Calculated properties

We ran r2SCAN with HSE06 band edges on Ca on Y's site in xenotime YPO4 (space group I41/amd) (remark: further charges may be stable) and found that its zero-phonon line for electron capture in charge state 0 is 6.62 eV, its lattice relaxation energy for electron capture by the 0 charge state is 1.22 eV, its average phonon energy ⟨ħω⟩ for electron trapping at a defect of charge 0 is 79 meV, its Huang–Rhys factor (lower bound) for electron capture in the 0 charge state is 15.4, its classical NMP barrier (e⁻ capture, initial charge state 0) is 5.99 eV and its emission peak energy for radiative electron capture in charge state 0 is 5.40 eV. When F in an interstitial position complexed with Al replacing Ga in InGaZnO4 (space group P2/m) (an ordered alloy) is calculated with HSE06 (remark: Al_Ga–F_i can rearrange into a lower defect; shallow levels aren't counted), the most positive stable net charge is 2 e and the min. stable charge state is -1 e. We ran RPA+ on r2SCAN's orbitals on Au(i) diffusion in bulk 2H-WS2 (singly positive) (remark: r2SCAN's barrier changed by -0.10 eV from the smaller supercell to the larger, so it may not be converged in the cell's size; this method missed its lab check) and found that its migration barrier in the (0 0 1) plane is 0.26 eV. When Al2(HPO3)3 (10-10) (space group P6_3/m) (outermost layer H, subsurface P, from the bulk band edges) is calculated with r2SCAN, the electron affinity is 0.16 eV. We ran r2SCAN on C40 NbGe2 (0001) (outermost layer NbGe2, subsurface NbGe2) and found that its Nb surface-atom displacement along the outward normal, referenced to the slab center is -0.10 angstrom and its Ge surface-atom displacement along the outward normal, referenced to the slab center is 0.17 angstrom. When Al replacing Ge in Sr3Ge2B6O16 (space group P-1) is calculated with HSE06 (remark: further charges may be stable), the (0/−) thermodynamic transition level above the valence band edge is 0.78 eV and the (0/−) thermodynamic transition level below the conduction band edge is 5.82 eV. We ran r2SCAN+rVV10 with HSE06 band edges on Li in an interstitial position in Y2Se3 (space group Fddd) and found that its (+/0) thermodynamic transition level above the valence band edge is 2.05 eV and its (+/0) thermodynamic transition level below the conduction band edge is 0.03 eV. We ran r2SCAN on the (100) surface of pseudocubic Si3P4 (space group P-43m) (ending in half a plane of Si over 2 P) and found that its surface energy is 0.77 J/m². We ran PBE0 on Cl replacing O complexed with Al replacing Zn in ZnO and found that its association energy (isolated defects minus complex) for Al(Zn) (q = +1) + Cl(O) (q = +1) → (Al(Zn)-Cl(O)) (q = +2) is -0.90 eV. We ran r2SCAN+rVV10 on RuI3 (space group R-3) and found that its exfoliation energy normalised by in-plane area is 16.0 meV/Å², its energy cost per atom of exfoliating a layer is 82 meV/atom, its single-layer electronic density of states at the Fermi energy is 0.35 per eV per atom and its single-layer work function Φ is 5.36 eV. When dilute O replacing S in Ta3S2 (space group Aem2) is calculated with r2SCAN, the enthalpy of dissolution per solute atom at saturation is 0.48 eV and the ΔV on adding the solute is -3.9 Å³ per solute atom. When Cu4TiSe4 (101) (space group I-42m) (outermost layer a half layer of Cu, subsurface Se, Cu, Se and CuTi) is calculated with r2SCAN, the surface energy is 0.55 J/m². When a vacancy of Ge next to a vacancy of Si in zinc-blende SiGe (space group F-43m) (an ordered alloy) is calculated with r2SCAN (remark: v_Ge–v_Si can rearrange into a lower defect; v_Ge(-1) can rearrange into a lower defect), the association energy (isolated defects minus complex) for V(Ge) (q = -1) + V(Si) (q = -1) → (V(Ge)-V(Si)) (q = -2) is 1.71 eV. We ran r2SCAN on a substitutionally disordered alloy of Ti1.5Cr0.5AlC (space group P6_3/mmc) and found that its mean first-shell distance R for Ti–C pairs is 2.09 angstrom and its mean first-shell distance R for Cr–C pairs is 2.03 angstrom. We ran HSE06 on a substitutionally disordered alloy of CuAl0.633Sc0.367O2 (space group P6_3/mmc) and found that its band gap from the valence band maximum to the conduction band edge near k = (0.47, 0, 0) is 3.65 eV. When zircon-type HfSiO4 is calculated with r2SCAN with HSE06 band edges, the p-type doping limit above the VBM is 0.90 eV and the n-type pinning energy below the conduction band minimum is 0.98 eV. When Sn3IrS8 (10-17) (space group R-3m) (outermost layer 2 S (out of 3 S), subsurface S (out of 3 S), S, SnIr, 2 S (out of 3 S) and 2 Sn) is calculated with r2SCAN+rVV10, the workfunction is 6.34 eV. We ran HSE06 on the (110) surface of Cu2HgSiS4 (space group Pmn21) (ending in HgS over CuS, from the bulk band edges) and found that its ionization potential (IP) is 5.63 eV. When AuSn4 (001) (space group I4_1/a) (outermost layer a half layer of Au, subsurface 2 Sn) is calculated with r2SCAN, the surface energy is 0.28 J/m². We ran r2SCAN with HSE06 band edges on N replacing O in Sr2ZnSi2O7 (space group P-42_1m) (site 2c at 0 0.5 0.84, in the growth that favours it most) (remark: further charges may be stable) and found that its formation energy for EF in the middle of the band gap is 1.97 eV. We ran r2SCAN on ZnP4O11 (010) (space group P-1) (outermost layer a half layer of O, subsurface O, a half layer of O and P2O2, from the bulk band edges) and found that its electron affinity is 4.31 eV. When Y3AlC3 (001) (space group Pmma) (outermost layer 2 Y, subsurface C) is calculated with r2SCAN+rVV10, the workfunction is 3.22 eV. We ran r2SCAN on YbSb2S4 (001) (space group Pnma) (outermost layer Sb, subsurface S and S) and found that its surface energy is 0.17 J/m². We ran r2SCAN on Ta3Ni2Si (111) (space group Fd-3m) (outermost layer a half layer of Ta, subsurface Si and, on the other side, outermost layer a half layer of Ta, subsurface 3 Ni) and found that its average surface energy is 2.86 J/m² and its tensile surface stress averaged over both faces and all in-plane directions is 3.0 N/m.